| Formula | Space group | System | Theory | Remark | Result |
|---|---|---|---|---|---|
| monoclinic BiLu₃O₃ | C2/m | hole transport | r²SCAN + SOC | The undoped crystal's own electrons and holes change the coefficient by 10 μV/K or more up to 10¹⁸ per cm³ at 300 K, up to 10¹⁹ at 600 K and up to 10²⁰ at 900 K, and the second set's often at heavier doping and lower temperature too. Those values hang on the gap, and on giving electrons and holes the same relaxation time. r2SCAN usually makes a gap too narrow. HSE06 gives these bands a gap of 0.48 eV | Seebeck coefficient at 600 K (doping 1e+18 per cm³) 272 μV/K; Seebeck coefficient at 600 K (doping 1e+19 per cm³) 275 μV/K; Seebeck coefficient at 600 K (doping 1e+20 per cm³) 202 μV/K; Seebeck coefficient at 600 K (doping 1e+21 per cm³) 52 μV/K |
| orthorhombic germanous oxide | Pca2₁ | hole transport | HSE06 + SOC | - | Seebeck coefficient at 600 K (doping 1e+18 per cm³) 584 μV/K; Seebeck coefficient at 600 K (doping 1e+19 per cm³) 386 μV/K; Seebeck coefficient at 600 K (doping 1e+20 per cm³) 195 μV/K; Seebeck coefficient at 600 K (doping 1e+21 per cm³) 55 μV/K |
| tetragonal CuSrTeF | P4/nmm | conduction-band electrons | r²SCAN + SOC | - | Seebeck coefficient at 600 K (doping 1e+18 per cm³) -478 μV/K; Seebeck coefficient at 600 K (doping 1e+19 per cm³) -283 μV/K; Seebeck coefficient at 600 K (doping 1e+20 per cm³) -117 μV/K |
| Pb4Zr3TiO12 | Pm | electrons | r²SCAN + SOC | - | Seebeck coefficient at 600 K (doping 1e+18 per cm³) -624 μV/K; Seebeck coefficient at 600 K (doping 1e+19 per cm³) -430 μV/K; Seebeck coefficient at 600 K (doping 1e+20 per cm³) -259 μV/K; Seebeck coefficient at 600 K (doping 1e+21 per cm³) -123 μV/K |
| trigonal caesium tellurite | P321 | conduction-band electrons | r²SCAN + SOC | - | Seebeck coefficient at 600 K (doping 1e+18 per cm³) -713 μV/K; Seebeck coefficient at 600 K (doping 1e+19 per cm³) -515 μV/K; Seebeck coefficient at 600 K (doping 1e+20 per cm³) -319 μV/K; Seebeck coefficient at 600 K (doping 1e+21 per cm³) -135 μV/K |
| monoclinic hafnium titanate | P2/c | conduction-band electrons | HSE06 + SOC | - | Seebeck coefficient at 600 K (doping 1e+18 per cm³) -793 μV/K; Seebeck coefficient at 600 K (doping 1e+19 per cm³) -594 μV/K; Seebeck coefficient at 600 K (doping 1e+20 per cm³) -397 μV/K; Seebeck coefficient at 600 K (doping 1e+21 per cm³) -205 μV/K |
| orthorhombic Ru₃La₂Ge₅ | Ibam | conduction-band electrons | HSE06 + SOC | - | Seebeck coefficient at 600 K (doping 1e+18 per cm³) 9 μV/K; Seebeck coefficient at 600 K (doping 1e+19 per cm³) 8 μV/K; Seebeck coefficient at 600 K (doping 1e+20 per cm³) -1 μV/K; Seebeck coefficient at 600 K (doping 1e+21 per cm³) -30 μV/K |
| triclinic LiInI₄O₁₂ | P-1 | conduction-band electrons | HSE06 + SOC | - | Seebeck coefficient at 600 K (doping 1e+18 per cm³) -658 μV/K; Seebeck coefficient at 600 K (doping 1e+19 per cm³) -460 μV/K; Seebeck coefficient at 600 K (doping 1e+20 per cm³) -265 μV/K; Seebeck coefficient at 600 K (doping 1e+21 per cm³) -95 μV/K |